According to rev-vdW-DF2//r2SCAN+rVV10, the reaction Ru(C6H6)(chd) → C12H13Ru* + H* (by C-H scission; Ru(C6H6)(chd) = (benzene)(1,3-cyclohexadiene)ruthenium) on Cu (111), bare (0.88 nm² surface unit cell) (remark: r2SCAN+rVV10 missed its lab check on barriers) has a reaction barrier from the adsorbed state of 0.98 eV and an energy of the transition state with respect to the separated reactants of 0.31 eV.